Calculated properties

## rocksalt magnesia, carbon substituting for oxygen (C_O), net spin 0 μB at charge +6 and 1 μB at charge +5
HSE06 results
remark: it has rearranged away from the named sites; one charge is never the lowest (negative U); an unsure charge correction; such energies were too low in their lab check
vertical emission energy if radiative (electron capture at charge +6): 4.35 eV
vertical photoionization energy (hole release from charge +6): 2.19 eV

## w-aluminum nitride, vacancy–hafnium complex (V_N–Hf_Al), net spin 1 μB at charge -1 and 0 μB at charge -2
r2SCAN results
remark: such energies were too low in their lab check
vertical photoionization energy (electron release from charge -2): 1.21 eV
vertical emission energy if radiative (hole capture at charge -2): 3.70 eV

## Ti substituting for Ru at the Σ7 (321)[-111] symmetric tilt grain boundary in CsCl-type RuAl, 1.0 solute atoms per nm²
r2SCAN results
remark: not checked against measurements
segregation energy from the same sort of site in bulk RuAl (negative if bound) (most stable site): -0.61 eV

## cubic CoSi₂ (cobalt disilicide) in Fm3̄m, #225, rhodium atoms randomly occupying cobalt lattice sites, 12.1 per 100 lattice sites, or 36% of the Co sites, atoms at rest, averaged over directions
r2SCAN + Kubo-Greenwood on PBEsol geometries results
residual resistivity: 38.6 μΩ cm
residual resistivity per defect concentration: 3.2 μΩ cm per % of sites

## hydroxyl-terminated alpha-Al₂O₃(11̄02) with 4.1 terminal and 4.1 bridging OH groups per square nanometer, Hf atom (bonded to 4 Cl, and to 3 O of the surface) of intact adsorbed HfCl4, coverage 0.82 per nm²
r2SCAN ΔSCF on r2SCAN+rVV10 geometries results
remark: its lab check passed, but had no case like this; its calibration, in a metal, may not carry over; a bond of the surface opens; less sure for a transition metal in a compound
core-level Hf 4f7/2 binding energy (from the vacuum level of the adsorbate-free surface, calibrated to one measured line): 22.07 eV

## reaction AlH(CH₃)₂* + NiCl₂* → AlH(CH₃)₂Cl* + NiCl* on the Al-terminated NiAl(100) surface
harmonic transition-state theory on r2SCAN+rVV10//rev-vdW-DF2 results
remark: the same calculation in rev-vdW-DF2 missed its lab check on barriers; a bond is so stretched that an adsorbate may be little more than its pieces
log10 of the backward rate constant in s⁻¹ (300 °C, per site at unit coverages): 10.9

## NH₂/NH₃-terminated GaN(0001) (3:1, one ligand on every top Ga) after NH₂-to-Br exchange at 1.0 sites/nm², 1.05 nm² cell
r2SCAN+rVV10 results
remark: the polar slab has an unscreened field
mean Bader charge before the modification (surface Ga bonded to 1 Br of the added atoms): 1.69 e
mean Bader charge after the modification (surface Ga bonded to 1 Br of the added atoms): 1.61 e
mean length of the intact back bonds to N before the modification (surface Ga bonded to 1 Br of the added atoms): 1.948 Å
mean length of the intact back bonds to N after the modification (surface Ga bonded to 1 Br of the added atoms): 1.920 Å

## ZrO2/SiO2 on Si(001), O atom (bonded to 2 Si at 1.61 to 1.65 Å with an angle of 148°; 2.2 Å from the defect's centre; 1.1 Å into the amorphous SiO2 from the Si/SiO2 interface at the channel's upper face) at an O vacancy (charge 0; 0.1 Å into the amorphous SiO2 from the Si/SiO2 interface at the channel's upper face) in a stack
HSE06 results
remark: one small model of the interface
intrinsic-atomic-orbital (IAO) charge of O (ground state): -0.90 e

## bare bixbyite In2O3(111), reaction InCl3* + CO(g) → InCl3(CO)* at a top In atom (originally bonded to 5 O), 1.78 nm² cell
r2SCAN+rVV10 results
remark: not checked against measurements; a state may be metastable; the last uptake includes an O atom's return to its site
reaction energy of the ligand's uptake: 0.13 eV

## galena (lead(II) sulfide), bismuth substituting for sulfur (Bi_S)
HSE06 results
remark: spin-orbit coupling matters here, and is left out; a charge may not be stable; this method missed its lab check
transition level above valence band (+3/-1): 0.02 eV
transition level below conduction band (+3/-1): 0.78 eV

## non-crystalline Sc₂O₃, one N2 molecule, at one cell's bottleneck, in a ring of 4 Sc and 4 O atoms, centred 1.25 Å from the nearest atom of the undisturbed glass, closest contact N to O 2.25 Å, at the transition state
r2SCAN+rVV10 results
remark: a learned potential made the glass; bonds of the glass change; for the intact gas, which may also react with the glass; one of the path's saddles is unconfirmed, so the barrier may be too low; a lower path may be missing
Bader charge of the molecule: -0.20 e
bond length in the molecule: 1.123 Å
largest displacement of an atom of the glass: 1.68 Å
strain energy of the glass: 2.26 eV
strain energy that stays once the gas is removed: 1.20 eV

## zincblende zinc telluride, platinum substituting for zinc (Pt_Zn)
r2SCAN+rVV10 results
distance from the Pt atom to its nearest neighbour, Te (charge -1): 2.62 Å
displacement of the Pt atom from the lattice site (charge -1): 0.10 Å
distance from the Pt atom to its nearest neighbour, Te (charge -2): 2.58 Å
displacement of the Pt atom from the lattice site (charge -2): 0.02 Å

## a-SiO₂ slab with a surface OH concentration of 4.1 per nm², reaction O-H* + O-SnI3* → (O)2SnI2* + HI (later ligand exchange; following O-H* + SnI4 → O-SnI3* + HI; the grafted Sn is bonded to one O of the surface), 1.45 nm² cell
HSE06-D3(BJ)//r2SCAN+rVV10 results
remark: one patch of a glass that a learned potential made
theoretical gap of the thin slab with its surface states (before the step): 3.74 eV
highest occupied level of the slab (before the step, relative to vacuum): -7.79 eV
lowest unoccupied level of the slab (before the step, relative to vacuum): -4.05 eV
theoretical gap of the thin slab with its surface states (after the step, with any gaseous product gone): 4.12 eV
highest occupied level of the slab (after the step, with any gaseous product gone, relative to vacuum): -7.92 eV
lowest unoccupied level of the slab (after the step, with any gaseous product gone, relative to vacuum): -3.80 eV

## hydroxylated anatase TiO2(001), with 4.7 terminal OH per nm², reaction O-H* + O-Ti(OEt)3* → (O)2Ti(OEt)2* + EtOH (later ligand exchange; following O-H* + Ti(OEt)4 → O-Ti(OEt)3* + EtOH; the grafted Ti is bonded to one O and one OH of the surface), 1.28 nm² cell
r2SCAN+rVV10 results
zero-point correction to the activation barrier: -0.14 eV
zero-point correction to the reaction energy (to the separated products): -0.07 eV

## zincblende gallium(III) arsenide in F4̄3m, #216, vacancy–arsenic complex (V_Ga–As_Ga), net spin 2 μB at charge +1 and 1 μB at charge 0
DD-r2SCAN results
remark: the same atoms are lower as another defect; the spin is unsure
mass-weighted displacement ΔQ between the charge states (+1/0): 2.86 amu^½ Å
largest displacement of an atom between the charge states (+1/0): 0.13 Å

## reaction MoBr₄* + Al* → MoBr₃* + AlBr* on Mo(110) precovered with 14.3 Al per nm², 1.12 nm² cell
optB88-vdW//rev-vdW-DF2 results
remark: the same calculation in rev-vdW-DF2 missed its lab check on clean surfaces' barriers; it may split as it lands
activation barrier from the separately adsorbed reactants: 0.33 eV

## clean rhenium (0001) surface, ordered monolayer of the amine C12H27N (R-NH2 → RNH2*, R = dodecyl), 4.36 molecules per nm², 2 per cell
optB88-vdW on rev-vdW-DF2 geometries results
remark: not checked against measurements; noisy by about 0.05 eV
work function of the uncoated surface: 5.26 eV

## initially unpassivated palladium (111) surface with bromine adsorbed to an areal density of 11.4 atoms/nm², removal of one surface atom as PdBr2(g), 0.79 nm² cell
r2SCAN+rVV10 results
remark: not checked against measurements; a rebuilt layer, which a real surface needn't reach; an upper bound; its electronic state is in doubt; r2SCAN+rVV10's magnetism here may be an artefact
removal energy (at the easiest site found, with any ligands taken from the surface): 2.86 eV

## a free-standing (111) film of 6 cation layers cut from polar orthorhombic (Pca21) HfO2, polar axis c, with 1 × (OH⁻ added on the positive face and H⁺ added on the negative face), doped with 1 Al for Hf and 1 interstitial H per 45 Å² cell, dopants in the outermost cation layer at the polarization's positive face
one-shot HSE06 on r2SCAN+rVV10 orbitals and geometries results
remark: not checked against measurements
solution energy (taking up corundum and H2O and giving off monoclinic HfO2): -0.394 eV per Al

## formation of CH₂CH₂I* and H* from CH₃CH₂I* on the Rh(111) slab with EtCp preadsorbed at a surface density of 1.9 nm⁻², 1.57 nm² cell
harmonic transition-state theory on rev-vdW-DF2 results
remark: this method missed its lab check on clean surfaces' barriers; the barrier may be too high, as the path starts above the reactants' lowest state; only an estimate, as no saddle converged; may be too fast, as any rise to the separated fragments isn't counted; a reactant or product has no intact minimum; further bonds break past the saddle
log10 of the forward rate constant in s⁻¹ (200 °C): 3.4
log10 of the forward rate constant in s⁻¹ (300 °C): 5.0
log10 of the forward rate constant in s⁻¹ (400 °C): 6.1

## hexagonal WC (tungsten carbide) in P6̄m2, #187, argon diffusing interstitially, at rest Ar takes a site of C and pushes that atom out
r2SCAN results
remark: not checked against measurements; the small cell strains the interstitial, raising its energy; the small cell strains the saddle, raising its energy
migration barrier for diffusion in three dimensions (without zero-point energy): 2.97 eV
migration barrier for diffusion in three dimensions (with zero-point energy): 2.97 eV

## In-Ga-O in the amorphous phase (In:Ga at. ratio 3:1), O atom (bonded to 3 In and 1 Ga at 1.97 to 2.20 Å), defect-free, quenched sample 5
r2SCAN results
remark: such values missed their lab check; a learned potential made the glass
quadrupole coupling C_Q of ¹⁷O: 1.53 MHz
field-gradient asymmetry η: 0.61

## bare Cu(111) surface, In atom (bonded to 3 Cu of the surface) of reacted InI3 (split into In (on Cu) and 3 × I (on Cu)), coverage 1.14 per nm²
RPBE ΔSCF on r2SCAN+rVV10 geometries results
remark: not checked against measurements; other products may be lower
core-level In 3d5/2 binding-energy shift (relative to In bonded to 3 I in gaseous InI3, after adding the adsorbate-free surface's work function): -3.42 eV

## cubic RuSi (ruthenium monosilicide) in Pm3̄m, #221, iodine diffusing interstitially, at rest I takes a site of Si and pushes that atom out, under 1 bar each of HI and H2, as if the solution stayed dilute and no compound formed
r2SCAN + harmonic transition-state theory results
remark: not checked against measurements; the small cell strains the interstitial, raising its energy; the small cell strains the saddle, raising its energy; one saddle of the network is mostly a move of host atoms, with an assumed prefactor
log10 of the permeability in atoms/(m s) (100 °C): -177.8
log10 of the permeability in atoms/(m s) (400 °C): -91.1
log10 of the permeability in atoms/(m s) (800 °C): -50.8